First-principles data

r2SCAN+rVV10 predicts that La3Ga8 in Immm, #71 has a r2SCAN+rVV10 work of adhesion Wad with Cu(111) of 2.53 J m⁻², a r2SCAN+rVV10 interfacial energy with Cu(111) of 0.65 J m⁻² and a Wad/W_coh with Cu(111) (r²SCAN+rVV10) of 0.68.
r2SCAN+rVV10 gives Rh2ZnSi in Fm-3m a r2SCAN+rVV10 work of adhesion Wad with Cu(111) of 3.05 J m⁻² and a Wad/W_coh with Cu(111) (r²SCAN+rVV10) of 0.819.
r2SCAN+rVV10 gives Ti5Zn2C3 in R-3m a r2SCAN+rVV10 work of adhesion Wad with Cu(111) of 4.16 J m⁻².